Calculated properties

| Crystal | System | Method | Remark | Mean high-frequency relative permittivity |
|---|---|---|---|---|
| Ga-doped polar orthorhombic Hf₀.₅Zr₀.₅O₂ (Pca2₁) with Ga on 18.8% of cation sites and charge-compensating vacancies on 4.69% of O sites | unstressed, disorder represented by a single Hf₁₃Zr₁₃Ga₆O₆₁ quasirandom cell | HSE06 | not checked against measurements | 4.35 |
| tetragonal (P42/nmc) phase of Hf₀.₅Zr₀.₅O₂ doped with Ba on 6.25% of cation sites, with 3.12% of the O sites vacant for charge compensation | -2% biaxial strain relative to the polar phase's (111) plane, lowest-energy orientation for this phase, one Hf₁₅Zr₁₅Ba₂O₆₂ SQS cell | r2SCAN+rVV10 | not checked against measurements; the tetragonal cell is distorted, and is tetragonal only on average | 4.81 |
| K-doped polar orthorhombic ZrO₂ (Pca2₁) with K on 6.25% of cation sites and charge-compensating vacancies on 4.69% of O sites | unstressed, disorder represented by a single Zr₃₀K₂O₆₁ quasirandom cell | HSE06 | not checked against measurements; a more distorted form of the stress-free polar phase is lower | 4.51 |
| cation–anion codoped Pca2₁ ZrO₂ (Al on 6.25% of cation sites, F on 3.12% of anion sites) | unstressed, disorder represented by a single Zr₃₀Al₂O₆₂F₂ quasirandom cell | HSE06 | not checked against measurements | 4.53 |
| tetragonal ZrO₂:Al,V (P42/nmc, 6.25% Al and 6.25% V relative to all cations) | unstressed, disorder represented by a single Zr₂₈Al₂V₂O₆₄ quasirandom cell | r2SCAN+rVV10 | not checked against measurements; the tetragonal cell is distorted, and is tetragonal only on average | 5.04 |
| tetragonal (P42/nmc) phase of HfO₂ doped with Eu on 12.5% of cation sites, with 3.12% of the O sites vacant for charge compensation | unstressed, disorder represented by a single Hf₂₈Eu₄O₆₂ quasirandom cell | r2SCAN+rVV10 | not checked against measurements; the tetragonal cell is distorted, and is tetragonal only on average | 4.66 |
| monoclinic Hf₀.₅Zr₀.₅O₂, space group P21/c, with Sn substituted on 18.8% of the cation sublattice | unstressed, disorder represented by a single Hf₁₃Zr₁₃Sn₆O₆₄ quasirandom cell | PBEsol | not checked against measurements | 5.10 |
| (La, Ta) co-doped monoclinic Hf₀.₅Zr₀.₅O₂ (P21/c) with 12.5% La and 12.5% Ta on the cation sites | unstressed, disorder represented by a single Hf₁₂Zr₁₂La₄Ta₄O₆₄ quasirandom cell | HSE06 | not checked against measurements | 4.43 |
| t-phase ZrO₂ (space group P42/nmc) with 6.25 cation% Ti | +2% biaxial strain relative to the polar phase's (111) plane, lowest-energy orientation for this phase, one Zr₃₀Ti₂O₆₄ SQS cell | LDA | not checked against measurements; the tetragonal cell is distorted, and is tetragonal only on average | 5.60 |
| monoclinic (P21/c) ZrO2 with Sc on 18.8% of the cation sites and compensating vacancies on 4.69% of the O sites | stress-free, one quasi-random Zr26Sc6O61 cell | HSE06 | not checked against measurements | 4.34 |
| polar orthorhombic (Pca21) HfO₂ with La on 3.12% of the cation sites and Ta on 3.12% of the cation sites | unstressed, disorder represented by a single Hf₃₀LaTaO₆₄ quasirandom cell | r2SCAN+rVV10 | not checked against measurements | 4.76 |
| tetragonal (P42/nmc) HfO2 with Gd on 12.5% of the cation sites and compensating vacancies on 3.12% of the O sites | clamped to the polar phase's (111) plane at -2% biaxial strain, in its own lowest orientation, one quasi-random Hf28Gd4O62 cell | r²SCAN | not checked against measurements; the tetragonal cell is distorted, and is tetragonal only on average | 4.64 |